First-principles data

We ran r2SCAN shifted to the HSE06 gap on Sr₂CdIrO₆ (C2/m) and found that its refractive index at 589 nm (at 17° from a) is 2.67, its refractive index at 589 nm (at 58° from b) is 2.81 and its refractive index at 589 nm (at 34° from b) is 3.07.
We ran r2SCAN meta-GGA on YNiZnGa2 (I-4m2) and found that its quadrupole coupling size (Ga) is 12.8 MHz and its highest NQR line (Ga) is 7.30 MHz.